DFT results

At the r2SCAN level, Ti4IrAg [P4/mmm] (at 4 GPa) (remark: without LO-TO splitting) shows an ω_max(Γ) of 357 cm^-1.